Compound; Space group; System; Theory; Remark; Result
amorphous In-Ga oxide (In:Ga = 3:1); -; "Ga atom (with a share of the trapped electrons; neighbours O at 1.87, 2.00, 2.04 and 2.08 Å; nearest metal In at 2.64 Å; 1.99 Å from the defect) at an O vacancy (charge 0; the missing O was bonded to 1 In and 2 Ga; nearest metals Ga at 2.0 Å, In at 2.0 Å, Ga at 2.7 Å, Ga at 3.2 Å and In at 3.5 Å)"; r2SCAN; a learned potential made the glass; gain of s electrons in the atom's sphere (relative to the same atom without the defect) 0.07
rutile SnO2; P42/mnm; Bi on Sn's site, with the pure elements as reservoirs; HSE06; not checked against measurements; "formation energy with Fermi level in mid gap 2.41 eV; most stable charge with Fermi level in mid gap 1 e; formation energy with Fermi level at valence band top (charge +1) 0.98 eV"
Co(CO)3(NO) on fluorinated alpha-Al2O3(0001) with 15.3 bridge-bonded F per nm²; -; coverage 0.73 per nm², intact; rev-vdW-DF2//r²SCAN+rVV10; not checked against measurements; adsorption energy (negative if bound) -0.31 eV
tBuOH adsorbed on amorphous SiO2 with 4.1 OH per nm²; -; coverage 0.69 per nm², intact; rev-vdW-DF2//r²SCAN+rVV10; "the same calculation in r2SCAN+rVV10 missed its lab check; one small patch, and a learned potential made the glass; the surface is metastable, as it has a lower form"; adsorption energy (negative if bound) -1.13 eV
solid Pd(C8H8F6NO2)2 (C8H8F6NO2 has SMILES COCCN=C(C=C([O-])C(F)(F)F)C(F)(F)F); -; molecular crystal, space group P-1, 2 formula units per primitive cell, an ordered model of a disordered crystal; rev-vdW-DF2; -; "mean Pd-O bond length 1.995 Å; mean Pd-N bond length 2.052 Å; shortest intermolecular C-H contact 2.73 Å; shortest intermolecular F-H contact 2.46 Å; shortest intermolecular H-H contact 2.22 Å; shortest intermolecular Pd-C contact 3.41 Å"
gaseous VMe3; -; name: trimethylvanadium; r²SCAN-D4//ωB97X-D3(BJ); the singlet is spin-contaminated, so the true gap is probably about twice this; electronic energy of the singlet relative to the triplet 0.34 eV
CNH* → NH* + C* on Si-terminated Mo5Si3(110); -; -; harmonic transition-state theory on optB88-vdW//rev-vdW-DF2; the same calculation in rev-vdW-DF2 missed its lab check on barriers; "log10 of the forward rate constant in s⁻¹ (200 °C) -2.2; log10 of the forward rate constant in s⁻¹ (300 °C) 0.4; log10 of the forward rate constant in s⁻¹ (400 °C) 2.2; log10 of the backward rate constant in s⁻¹ (300 °C, per site at unit coverages) -4.0"
isolated slab of 2 cation layers cleaved from bulk Fm-3m fluorite CeO2 parallel to (100); -; bare; r²SCAN+rVV10; "not checked against measurements; it may have no barrier to the lower form; only metastable"; "effective coordination number in cation layer 1 (counted from the face with the higher vacuum level) 5.4; effective coordination number in cation layer 2 (counted from the face with the higher vacuum level) 5.2"
Si(001)/SiO2/HfO2 structure with lanthanum incorporated in the gate dielectric; -; "O atom (bonded to 2 Si at 1.65 to 1.66 Å with an angle of 140°; 1.7 Å from the defect's centre; at the Si/SiO2 interface at the channel's lower face) at a Si dangling bond (backed by two Si and one O) (charge 0; spin moment 1 μB; 0.4 Å into the Si from the Si/SiO2 interface at the channel's lower face) in a stack"; HSE06 ΔSCF; "atoms' shifts narrowly missed their lab check; one small model of the interface; the mean of any spin-split line"; core-level O 1s binding-energy shift (relative to the same atom without the defect) -0.08 eV
HfAl; Cmcm; interstitial Hf; RPBE + transition-state theory with r²SCAN vibrations; "the same calculation in r2SCAN missed its lab check on diffusion in compounds; its lowest form is Hf on Al's site plus Al interstitial; a lower path may exist"; log10 of the defect's own diffusion coefficient in cm²/s at 300 °C (along b) -17.9
conversion of MoH2* and H* to MoH* and H2* on the mixed Mo–N termination of β-Mo2N(001); -; -; optB88-vdW//rev-vdW-DF2; the same calculation in rev-vdW-DF2 missed its lab check; activation barrier from the separately adsorbed reactants 1.00 eV
Σ5 (001) twist grain boundary in bcc Nb; -; -; r2SCAN; not checked against measurements; work of separation 3.69 J/m²
reaction Co(Cp)* + H* → Co* + CpH* on Al/Co-terminated CoAl(110); -; -; harmonic transition-state theory on rev-vdW-DF2; "this method missed its lab check on barriers; the saddle is only one stage's, and another may be higher; the barrier may be too low, as DFT didn't follow the whole path; DFT didn't follow the whole path"; "log10 of the forward rate constant in s⁻¹ (200 °C, per site at unit coverages) -9.1; log10 of the forward rate constant in s⁻¹ (300 °C, per site at unit coverages) -5.4; log10 of the forward rate constant in s⁻¹ (400 °C, per site at unit coverages) -2.8"
borophosphosilicate glass with a 3:2:14 molar ratio of boron to phosphorus to silicon (model composition Si28B6P4O75); -; reaction P=O + NH3 → P(NH2)-OH of one molecule with one P=O bond, mean over 3 typical bonds; PBE0-D3(BJ) on r²SCAN+rVV10 geometries; "the same calculation in r2SCAN+rVV10 missed its lab check on reaction energies; the glass is a bond-switching model"; reaction energy (from the free gas and the empty glass, negative if favourable) 0.64 eV
bare W(110) slab; -; "reaction [S]* + Ru(tmm)(CO)3 → [S]Ru(tmm)(CO)2* + CO (Ru(tmm)(CO)3 = tricarbonyl(trimethylenemethane)ruthenium) at a full inhibitor layer of butanethiol (bound by BuSH → C4H9* + S* + ½ H2; 2.7 per nm²), less one molecule per cell,, 1.48 nm² cell, gas at 10 Pa"; transition-state theory on rev-vdW-DF2//r²SCAN+rVV10; "not checked against measurements; a lower path may exist; an upper limit; from a constrained structure, not a true saddle; the top may be a constrained point on the way into the layer; with estimated vibrations"; log10 of the rate constant of the reaction from the adsorbed state in s⁻¹ (250 °C) -17.1
additional C atom in a-W2N; -; in one cell, at the highest saddle of the easiest endless path, with nearby atoms W 1.97, W 2.05, W 2.13, W 2.13, W 2.13 Å away, without zero-point energy; PBEsol on rescaled r²SCAN geometries; "not checked against measurements; for H in metallic glasses such barriers are mostly above the measured ones; a learned potential made the glass"; "activation energy of permeation (per atom, from diamond) 2.14 eV; activation energy of diffusion 2.52 eV"